Calculations on the band of the Si-O stretch of OH bonded to Hf and Si (mixed with the torsion of OH bonded to Si; 2 modes per cell) at the reacting site before the step Hf-O-H* + TiCl4 → Hf-O-TiCl3* + HCl (earlier: HfCl4 binds at O-H and loses Cl as HCl, then H2O replaces the grafted group's Cl with OH, releasing HCl (three times)) on α-cristobalite SiO₂(101) slab bearing 4.9 single silanols (≡Si-OH) per square nanometer of surface (A_cell = 1.6 nm²) with rev-vdW-DF2 (remark: such values missed their lab check in r2SCAN+rVV10) yield a harmonic vibrational frequency (intensity-weighted average) of 821 cm^-1.